Computed values

## rock-salt magnesium monoxide, Ga-H pair (Ga_Mg–Hᵢ), charge -1, spin 1/2, about C3v symmetry, nucleus: Mg with 6 O at 1.94 to 2.13 Å, 4.21 Å from the atom with the most spin, mean of 3 alike
DD-PBE0 on HSE06 geometries results
remark: this charge is never the stable one
²⁵Mg NQCC: -9.92 MHz
Voronoi spin population of the atom: 0.003 electrons